Simulation summary

Task: estimate the PBE result for Bi4Pt in P4/nbm.
Answer: unit-cell parameter a 6.714 Å, lattice parameter c 6.397 Å, volumetric mass density 11.88 g cm⁻³ and avg. NN distance rNN 2.955 Å